DFT results

(110) half-Heusler TiRhSb surface, 10.7 Å thick film | r²SCAN+D3(BJ)-ATM | theoretical smallest direct gap: 0.197 eV
MgHgS2 in Cm, monoclinic | r2SCAN | formation energy: -0.9 eV per atom
(11-20) CoPt2Cu2 surface in R3m, rhombohedral, 5.3 Å thick film | HSE06 | net magnetic moment: 0.5 μB per atom
LiSc2NbO6 in R3, rhombohedral, neutral V_{Sc} center (site 2 of 2), supercell size: 40 atoms | WC | net spin moment of the cell: 3 μB | largest spin moment on one atom: 0.742 μB
Co5NiCu2 in Pmm2, neutral Ni vacancy, 32-atom cell, from the pure elements | PBEsol | formation energy: 1.7 eV
Fe2Co3, (0001) film, about 10 Å thick ({111} on the underlying cubic axes) | BEEF-vdW (remark: not the ground state) | work function: 5.3 eV
tetragonal BaNi2P4 | r2SCAN (remark: doubtful: the k-mesh, or the interpolation on it, may be too coarse) | density of states within about 0.4 eV of the Fermi level: 0.351 states/eV per atom
(100) SrCa4S5 surface in C2/m, monoclinic, 11.6 Å thick film | mTASK | theoretical smallest direct gap: 3.534 eV
cristobalite-type GeO2 in P41212, tetragonal, In_{Ge} center, 1 out of 8 | r2SCAN | net spin moment of the cell: 1 μB | largest spin moment on one atom: 0.441 μB
YbNi4B in P6/mmm, hexagonal | SOGGA | density of states within about 0.4 eV of the Fermi level: 0.848 states/eV per atom
LaMnOTe2 in C2/m, monoclinic, Sb_{Te} center (3-fold site), 1 out of 12 | r²SCAN+rVV10 (remark: not the ground state; doubtful: the average over energy may be far from the value at the Fermi level itself, and can even change the other way) | spin polarisation near the Fermi level: 66.28 %
NaLi3Mn2Br4Cl4 in Pm, monoclinic | PBEsol | formation energy: -1.4 eV per atom